- Ni3C in R-3c: DFT-r2SCAN density 8.15 g cm⁻³, energy above the convex hull of competing phases 76 meV atom⁻¹, energy of cohesion 5.32 eV/atom, total DOS at the Fermi energy 0.67 per eV per atom; vs observed: Ni3C (trigonal, R-3c): density 7.957 g/cm³
- intermetallic Ti3V2Mn3 in R3m: DFT-r2SCAN bulk modulus B0 99 GPa